According to r2SCAN meta-GGA, the scandium technetium oxide Sc2TcO5 (space group C2/m) has a mean atomic volume of 11.7 Å³ per atom.